Task: estimate the r2SCAN+rVV10 shifted to the HSE06 gap result for CsCa2Cl5 [Immm].
Answer: refractive index at 589 nm (along a) 1.72, refractive index at 589 nm (along b) 1.73 and refractive index at 589 nm (along c) 1.73

Q: What does r2SCAN meta-GGA give for Sc3InO [Cmcm]?
A: The reflectance (450 nm) is 43 %, the reflectance (550 nm) is 46 %, the reflectance (633 nm) is 43 % and the reflectance (650 nm) is 43 %.

Task: estimate the r2SCAN meta-GGA result for Ti5PtSb3 [P63/mcm].
Answer: nearest neighbours (Ti–Pt) 2.64 Å, nearest neighbours (Ti–Ti) 2.75 Å and nearest neighbours (Ti–Sb) 2.83 Å

Task: estimate the r2SCAN+U shifted to the HSE06 gap result for ZnNiMnO(PO4)2 [Pnma].
Answer: calculated onset above band gap 0.91 eV, onset of direct absorption at 10 per μm 4.48 eV, direct absorption at 589 nm 0.00 per μm and efficiency of an ideal solar cell 0.5 μm thick by direct absorption 2.0 %

Task: estimate the r2SCAN meta-GGA result for MgRh4Sn6 [I-42m].
Answer: field gradient Vzz (Mg) 1.38 ×10²¹ V/m², field gradient's asymmetry (Mg) 0.00, quadrupole coupling size (Mg) 6.64 MHz, highest NQR line (Mg) 1.99 MHz, field gradient Vzz (Rh) -3.68 ×10²¹ V/m² and field gradient's asymmetry (Rh) 0.56

Task: estimate the r2SCAN meta-GGA result for Ag3(PO4)2 [P1].
Answer: mean electron effective mass 2.50 m_e

Q: What does r2SCAN meta-GGA give for Ag5PdSe5 [C2/m]?
A: The nearest neighbours (Pd–Se) is 2.49 Å and the nearest neighbours (Ag–Se) is 2.55 Å.

Task: estimate the r2SCAN+U result for Sr3Mn2O6 [I4/mmm].
Answer: mean Bader basin volume (Sr) 16.0 Å³, mean Bader basin volume (Mn) 9.2 Å³ and mean Bader basin volume (O) 13.6 Å³

Task: estimate the r2SCAN meta-GGA result for VWPt4 [P4/mmm].
Answer: plasma frequency 5.07 eV, rms Fermi velocity 4.97 ×10⁵ m/s, resistivity times mean free path 11.7 ×10⁻¹⁶ Ω m², lowest plasma frequency 2.78 eV, highest plasma frequency 5.89 eV and resistivity times mean free path along best axis 8.96 ×10⁻¹⁶ Ω m²

Q: What does r2SCAN meta-GGA give for BaPd2Si [Pmmn]?
A: The reflectance (450 nm) is 36 %, the reflectance (550 nm) is 52 %, the reflectance (633 nm) is 57 % and the reflectance (650 nm) is 58 %.

Task: estimate the r2SCAN+rVV10 result for Ba2NiSbN [P4/mmm].
Answer: states at Fermi level with spin-orbit coupling 0.33 per eV per atom

Task: estimate the r2SCAN meta-GGA result for Sc2MgHfRh4 [R-3m].
Answer: formation energy -0.98 eV/atom

Task: estimate the r2SCAN+U result for Y2MnHfO6 [P21/c].
Answer: mean electron effective mass 3.90 m_e

Task: estimate the r2SCAN shifted to the HSE06 gap result for SmGdO2Cl2 [P4mm].
Answer: refractive index at 589 nm (across c) 2.00 and refractive index at 589 nm (along c) 1.96

Task: estimate the r2SCAN meta-GGA result for KPbPdF6 [Imma].
Answer: hole mass (along b) 0.90 m_e, hole mass (along c) 5.9 m_e and hole mass (along a) 11 m_e

Task: estimate the r2SCAN meta-GGA result for La8IrCu2 [C2/m].
Answer: mean Bader charge (La) 0.63 e, mean Bader charge (Ir) -1.99 e and mean Bader charge (Cu) -1.53 e